DFT results

| crystal | system | theory | remark | result |
|---|---|---|---|---|
| Ge_Ga defect near the interface of Si$_{3}$N$_{4}$ with the polar faces of GaN | 3.2 Å into the GaN from interface 1, the Ga face, (0001), of GaN against Si3N4 | HISS | one site in one model; the same calculation in HSE06 missed its lab check | transition level above valence band of GaN (+1/-1) 3.87 eV |
| an N dangling bond (backed by three Ga) with added F near the interface of SiO2 on the polar faces of GaN | 1.1 Å into the GaN from interface 2, the N face, (000-1), of GaN against SiO2 | HISS | one site in one model; one charge is only metastable; a lower structure may be missing; the carrier is trapped on other atoms nearby; the same calculation in HSE06 missed its lab check | transition level above valence band of GaN (+2/+1) -0.37 eV |
| oxygen vacancy near the Al$_{2}$SiO$_{5}$/GaN(0001) interface | 3.0 Å into the amorphous Al2SiO5 from interface 1, the Ga face, (0001), of GaN against Al2SiO5, at a site bonded to 1 Al + 1 Si | HSE06 | one site in one model; includes a wider rearrangement of the stack; not converged with the cell's size; a lower structure may be missing; this method missed its lab check | transition level above valence band of GaN (+2/0) 2.27 eV; transition level below conduction band of GaN (+2/0) 0.94 eV; transition level above valence band of amorphous Al2SiO5 (+2/0) 3.09 eV; transition level below conduction band of amorphous Al2SiO5 (+2/0) 2.62 eV |
| nitrogen vacancy near the HfO$_{2}$/GaN(0001) interface | 1.5 Å into the GaN from interface 1, the Ga face, (0001), of GaN against HfO2 | r2SCAN | one site in one model; one charge is only metastable; the same calculation in HSE06 missed its lab check | transition level above valence band of GaN (-1/-2) 3.15 eV; transition level above valence band of GaN (-1/-3) 3.15 eV; transition level above valence band of GaN (-2/-3) 3.15 eV |